First-principles data

[r2SCAN] V₃Ti₅Si₈ in Cmmm, +2% uniaxial strain along [001]: V/N = 13.9 Å3/atom